First-principles data

Q: What does r²SCAN give for Ga6Zr5 (Cmmm) (remark: metallic, and in good metals electrons carry most of the heat)?
A: The bulk over shear modulus is 1.59, the longitudinal sound speed is 5.63 km/s, the transverse sound speed is 3.29 km/s, the mean sound speed is 3.65 km/s, the Debye temperature is 408 K and the minimum lattice thermal conductivity is 0.96 W/(m K).

Q: What does r²SCAN give for AuCuF5 (P-1)?
A: The bulk over shear modulus is 2.34, the longitudinal sound speed is 3.22 km/s, the transverse sound speed is 1.68 km/s, the mean sound speed is 1.88 km/s, the Debye temperature is 234 K and the minimum lattice thermal conductivity is 0.64 W/(m K).